PET-OMat-S (machine-learned potential) predicts that neutral V_Co (next to 1 P, 3 Sb and 4 Zr) in Zr2Co2PSb (R3m, #160) (pure-element reservoirs, 24-atom supercell) has an E_form of 1.24 eV.